crystal & symmetry & case & method & remark & result \\
\hline
wurtzite Al0.83Sc0.17N with Lu on 12.5% of the cation sites & - & stress-free, one quasi-random Al34Sc8Lu6N48 cell & DFT-LDA & the same calculation in r2SCAN+rVV10 missed its lab check & in-plane optical dielectric constant (perpendicular to c) 5.27; electronic dielectric constant along [0001] 5.56 \\
hafnon (hafnium orthosilicate) & - & H interstitial neighboring the H interstitial, charge 0, C2 symmetry, local vibrational mode: the 2nd highest of 2, mainly a rattling of the whole H2 molecule & RPBE at r²SCAN's lattice & - & harmonic wavenumber ν̃ 1167 cm⁻¹ \\
amorphous Ga-Zn-O with Ga:Zn = 1:2 & - & Zn atom (bonded to 4 O; 3.97 Å from the defect) at an O vacancy (charge 0; the missing O was bonded to 2 Ga and 1 Zn; nearest metals Ga at 1.5 Å, Ga at 1.6 Å, Zn at 2.0 Å, Zn at 2.7 Å and Zn at 3.6 Å) & HSE06 on r²SCAN geometries & such values missed their lab check; a learned potential made the glass & ⁶⁷Zn quadrupole coupling constant (C_Q) 23.9 MHz \\
adsorbed CH3C(CH2)C(CH2)(CH3)O on Ru(10-11) & - & - & rev-vdW-DF2 & this method missed its lab check & ΔE_form with CH4, H2O and H2 gases as the energy reference 3.50 eV \\
HfNBr2 adsorbed on Hf/N-terminated HfN(100) & - & - & optB88-vdW//rev-vdW-DF2 & the same calculation in rev-vdW-DF2 missed its lab check; the program warned about an electronic state & energy of formation from Hf(s), HBr(g), NH3(g) and H2(g) -5.96 eV \\
tetragonal tungsten disilicide & I4/mmm & random distribution of interstitial hydrogen, 12.2 per 100 lattice sites & GGA-PBEsol & - & N(E_F) 0.23 states/(eV atom) \\
gas-phase reaction Zn(C2H5)(dmap) → Zn(C2H5)(CH3) + CH3N(CH3)CH2CHO & - & dmap: 1-dimethylamino-2-propoxide & PBE0-D3(BJ) & not checked against measurements & reaction enthalpy at 298 K 157.8 kJ/mol; reaction entropy at 298 K and 1 bar 216 J/(mol K) \\
interstitial O2 molecule in amorphous In-Ga-Zn oxide (In:Ga:Zn = 1:3:2) & - & at a site beside a void where it rests at charge 0 as a triplet O2 molecule, with O bonded to no metal, and O bonded to no metal, Fermi level at the conduction band minimum, against O2 gas & HSE06 (relaxed in HSE06) & a learned potential made the glass; not checked against measurements, and a related check on crystals missed; without dispersion; one site in one model & formation energy in charge state 0 1.05 eV; formation energy in charge state -1 -0.20 eV; formation energy in charge state -2 -0.61 eV \\
monoclinic IGZO & P2/m & In monovacancy neighboring a N-for-O substitution, Ga and Zn ordered in rows, charge 0, spin 1, on the In site with 6 O at a mean 2.19 Å and the O site with 1 Ga and 3 In at a mean 2.15 Å, about C1 symmetry, nucleus: Zn with 4 O at 1.94 to 2.19 Å and 1 N at 2.13 Å, 2.13 Å from the atom with the most spin & PBEsol on HSE06 geometries & the isotropic part lacks core polarization & ⁶⁷Zn isotropic hyperfine interaction A_iso 28.6 MHz; axial component (A∥ − A_iso)/2 of the ⁶⁷Zn hyperfine tensor 3.45 MHz \\
a-In–Ga–Zn–O with cation ratio In:Ga:Zn = 2:2:1 & - & O atom (bonded to 3 In and 1 Ga at 1.99 to 2.58 Å), defect-free, quenched sample 5 & r²SCAN & such values missed their lab check; a learned potential made the glass & nuclear quadrupole coupling constant C_Q of ¹⁷O 3.28 MHz; η_Q 0.70 \\
gas-phase ion-pair formation e⁻ + Ir(OMe)3 → Ir(OMe)2⁻ + OCH3⁺ (rearranged) + e⁻ & - & - & B2GP-PLYP-D3(BJ)//ωB97X-D3(BJ) & not checked against measurements & 0 K thermochemical threshold energy 8.38 eV \\
interstitial La impurity in hydrogenated silicon carbonitride dielectric (amorphous SiCN:H, [H] = 39 at.%) & - & charge +3, Fermi level at mid-gap, mean over cells' lowest sites & r²SCAN+rVV10 on r²SCAN geometries & not checked against measurements; the glass is a bond-switching model; the glass settled further in some cells & insertion energy relative to bulk La 1.91 eV; dissolution energy with respect to a free La atom -2.30 eV \\
reactant complex of the gas-phase ligand exchange Ni(CH2CHCH2)Cp + Al(CH3)2Cl → NiCpCl + Al(CH2CHCH2)(CH3)2 & - & singlet & ωB97X-D3(BJ) & spin-contaminated & Al–C distance (bond formed in the reaction) 3.39 Å; Al–C Mayer BO (bond made in the reaction) 0.00 \\
Ga2O3 (amorphous) & - & Ga atom (bonded to 4 O; 2.92 Å from the defect) at interstitial H (charge -1; as H on metal; nearest metals Ga at 1.5 Å, Ga at 2.9 Å, Ga at 2.9 Å, Ga at 3.0 Å and Ga at 3.3 Å) & LAK on r²SCAN geometries & such values missed their lab check; a learned potential made the glass; usually not the lowest form at this charge & ⁷¹Ga NMR quadrupolar coupling parameter C_Q -21.8 MHz \\
bare NiAl(110) & - & O atom (bonded to C; O-C 1.14 Å; one of 2 alike) of intact adsorbed Ni(CO)4, coverage 1.08 per nm² & r²SCAN ΔSCF on r²SCAN+rVV10 geometries & not checked against measurements; partly dissociated, with a bond stretched by over 18%; at best metastable, as a reacted form is lower & O 1s binding energy shift relative to O bonded to C in gas-phase Ni(CO)4 (work function of the adsorbate-free surface added) -2.36 eV; initial-state contribution to the O 1s core-level shift relative to O bonded to C in gas-phase Ni(CO)4, with the work function of the adsorbate-free surface added 0.25 eV; final-state effect on the O 1s core-electron binding energy shift from O bonded to C in gaseous Ni(CO)4, with energy scales aligned by adding the adsorbate-free surface's work function -2.61 eV \\
S substituting for Si at the coincidence interface of Si-terminated NiSi2(111) with Ti-terminated TiN(111) & - & substituting for Si 0.6 Å from the interface plane, one solute atom per 0.88 nm², matched at 7:12 surface cells, rotated by 10.9°, TiN strained by -2.8% and -2.8% & r²SCAN & not checked against measurements; an idealized interface, with no sites tried inside the TiN & E_seg vs. substitutional solute in bulk NiSi2 (E_seg < 0: segregation favored) -1.49 eV \\
amorphous SiO2 with 4.1 OH/nm² & - & bis(cyclopentadienyl)dimethylhafnium adsorbed on a full inhibitor layer of acetic acid (bound by AcOH + OH* → C2H3O2* + H2O; 3.4 per nm²), less one molecule per cell,, 1.45 nm² cell, gas at 10 Pa & transition-state theory on ωB97M-V//r²SCAN+rVV10 & not checked against measurements; one patch of a glass that a learned potential made; the slab has a lower form; with estimated vibrations & base-10 logarithm of the equilibrium fractional coverage of the intact adsorbate at 250 °C, without reactions -6.3 \\
gas-phase dissociative ionization e⁻ + Al(SiMe3)Cl → AlCl + SiMe3⁺ + 2 e⁻ & - & - & PBE0-D3(BJ)//ωB97X-D3(BJ) & not checked against measurements & 0 K thermochemical threshold energy 7.45 eV \\
[MoO2(PO4)(OH)(H2O)]2- in aqueous media & - & octahedral, singlet, ligand bound by 2 phosphoryl O; ligand, in any protonation state: phosphate & B3LYP-D4/C-PCM with 12 explicit outer waters & - & avg. d(Mo–O_phosphoryl) 2.096 Å; average Mo–O(oxo) bond length 1.713 Å; average Mo–OH bond length 1.893 Å; ⟨r(Mo–OH2)⟩ 2.609 Å; total number of HBs donated to the outer solvating waters 2; count of accepted hydrogen bonds from outer-sphere water 10 \\
the aqueous cleavage of the Si-O bond of Si(OH)3-OGa(OH)2(H2O) (a cluster model of a silicate of Ga) by HF & - & 3 further explicit waters, etchant at 1 mol/L, associative path & LC-ωPBE-D3(BJ)/SMD//B3LYP-D4 & this method missed its lab check; includes the metal's uptake of water; the metal may hold too few waters; forms with a further bridge, which can be much lower, were left out & G(reactant complex) − G(separated reactants) at 25 °C -9.4 kJ/mol; G_rel of the 1st TS (forming Si–F bond, 25 °C, zero at separated reactants) 34.7 kJ/mol; ΔG for forming the first intermediate, an adduct, from the separate reactants at 25 °C 30.8 kJ/mol; ΔG‡ of TS2 (2 H transfers) measured from the separated reactants at 25 °C 41.4 kJ/mol; relative free energy at 25 °C of the adduct formed as the second intermediate, with the sum of the isolated reactants set to zero 3.6 kJ/mol; G_rel of the 3rd TS (Si-O bond-breaking step, T = 25 °C, zero at isolated reactants) 24.2 kJ/mol \\
a-In–Ga–Zn–O with cation ratio In:Ga:Zn = 1:3:6 & - & O atom (bonded to 4 Zn at 1.91 to 2.21 Å), defect-free, quenched sample 1 & r²SCAN with semicore states & such values missed their lab check; a learned potential made the glass & nuclear quadrupole coupling constant C_Q of ¹⁷O 3.17 MHz \\
Co at the coincidence interface of Cu(111) with Ru(0001) & - & one solute atom per 0.72 nm², matched at 13:12 surface cells, rotated by 16.1°, Ru strained by -2.7% and -2.7% & r²SCAN & not checked against measurements; an idealized interface, with no sites tried inside the Ru; the conductor would break within itself first & ΔE_seg^s, bulk Cu substitutional site → Cu fracture surface (negative if segregation is favored) 0.01 eV \\
sapphire (aluminium oxide) & - & H interstitial neighboring a Ge-for-Al substitution, charge +1, spin 1/2, about C1 symmetry, nucleus: O with 1 H at 0.99 Å and 3 Al at 1.90 to 2.08 Å, 2.45 Å from the atom with the most spin & PBEsol on HSE06 geometries & this charge is never the stable one & isotropic part of the ¹⁷O hyperfine tensor -77.8 MHz; anisotropic ¹⁷O hyperfine coupling constant b (A∥ = a + 2b) -3.06 MHz; ¹⁷O nuclear quadrupole coupling e²Qq/h -4.48 MHz; net unpaired spin inside the atomic Voronoi polyhedron 0.042 electrons \\
dual cation-doped m-HfO2 (P21/c) with Gd on 3.12% and Sc on 3.12% of cation sites and charge-compensating vacancies on 1.56% of O sites & - & stress-free, one quasi-random Hf30GdScO63 cell & r²SCAN+rVV10 & not checked against measurements & orientationally averaged ε_∞ 4.54 \\
gas-phase reaction Pb(OtBu)2 → Pb(OtBu) + OtBu & - & - & a collision-limit estimate on ωB97M(2)//PBE0-D3(BJ) & not checked against measurements & log10 of an upper bound on the high-pressure rate constant in s⁻¹ at 200 °C -11.7; log10 of an upper bound on the high-pressure rate constant in s⁻¹ at 300 °C -6.1; log10 of an upper bound on the high-pressure rate constant in s⁻¹ at 400 °C -2.2 \\
the gas-phase dissociative ionization e⁻ + Mo(NtBu)2Br → Mo(NtBu)2 + Br⁺ + 2 e⁻ & - & - & PBE0-D3(BJ)//ωB97X-D3(BJ) & not checked against measurements; a ground state's spin is unsure & 0 K thermochemical threshold energy 15.92 eV \\
the gas-phase ion-pair formation e⁻ + SnCl3(OiPr) → SnCl2(OiPr)⁺ + Cl⁻ + e⁻ & - & - & r²SCAN-D4//ωB97X-D3(BJ) & not checked against measurements & 0 K thermochemical threshold energy 8.06 eV \\
gas-phase reaction Si(NMe2)4 → SiH(NMe2)3 + MeN=CH2 & - & - & r²SCAN-D4//PBE0-D3(BJ) & not checked against measurements & reaction enthalpy at 298 K 165.7 kJ/mol \\
SiClN(CH3)2 dissociation into N(CH3)2 and SiCl on the Ni-terminated (100) surface of δ-Ni2Si (lattice axes b < a < c) & - & - & r²SCAN+rVV10//rev-vdW-DF2 & not checked against measurements & ΔE_rxn (species adsorbed separately) 0.55 eV \\
gaseous Zr(NEt2)2 & - & name: bis(diethylamido)zirconium & ωB97M-V//ωB97X-D3(BJ) & not checked against measurements; a ground state's spin is unsure; spin-contaminated; not a one-electron transition, so may not be a spectrum's first strong band & first vertical ionization energy 5.45 eV \\
the gas-phase dissociative electron attachment e⁻ + InMe2(SiCl3) → InMe(SiCl3) + CH3⁻ & - & - & r²SCAN-D4//ωB97X-D3(BJ) & not checked against measurements & 0 K thermochemical threshold energy 2.52 eV \\
diamond cubic silicon & - & substitutional Zn neighboring substitutional Ge, charge +1, spin 3/2, about C3v symmetry, nucleus: Si with 4 Si at 2.35 to 2.36 Å, 3.82 Å from the atom with the most spin, mean of 3 alike & PBEsol on HSE06 geometries & the ground state is unsure; probably depends on the cell's size; sensitive to the k-mesh & net unpaired spin inside the atomic Voronoi polyhedron 0.036 electrons \\